Computed values

1. Ba3La7Cr7Ti3O30 (space group P1, No. 1): r2SCAN+U nearest-neighbour bond length d(Ti–O) 1.91 Å, nearest-neighbour bond length d(Cr–O) 1.96 Å, nearest-neighbour bond length d(La–O) 2.43 Å, nearest-neighbour bond length d(Ba–O) 2.66 Å
2. Ca3Cu3Ag (space group C2/m, No. 12): r²SCAN Drude plasma energy ħΩ_p 3.87 eV, Fermi velocity v_F (rms) 5.16 ×10⁵ m/s, ρ·λ 18.6 ×10⁻¹⁶ Ω m², lowest Drude plasma frequency 3.33 eV, largest principal value of ω_p 4.42 eV, electrical resistivity times electron mean free path (ρ·λ) for transport along the best axis 15.9 ×10⁻¹⁶ Ω m²
3. RbAs2Se4 (space group P-1, No. 2): r2SCAN+rVV10 nearest-neighbour bond length d(As–Se) 2.38 Å, NN Se–Se separation 2.41 Å, nearest-neighbour bond length d(Rb–Se) 3.41 Å
4. Ca2Rh2GeSi (space group P4mm, No. 99): r²SCAN main component V_zz of the EFG tensor at Si -0.33 ×10²¹ V/m², EFG asymmetry parameter η at the Si site 0.00
5. Y2AsSe (space group I4_1/amd, No. 141): r²SCAN ratio of absorption cross-section to particle volume for a small sphere suspended in water at wavelengths of 400 to 700 nm 8.0 μm²/μm³, ratio of absorption cross-section to particle volume for a small sphere suspended in water at wavelengths of 700 to 1350 nm 28 μm²/μm³
6. Mg4In2Bi (space group I-42d, No. 122): r²SCAN ΔE_f -0.1 eV atom⁻¹
7. lanthanum fluoride (space group P6_3/mmc, No. 194): r²SCAN ΔE_f -4.5 eV atom⁻¹ [experimental value: LaF3 (hexagonal, P-3c1): formation enthalpy -1700 kJ/mol, or -4.405 eV/atom (298 K)]
8. KInSbH (space group R3m, No. 160): r2SCAN+rVV10 hole eff. mass (ab plane) 0.30 m_e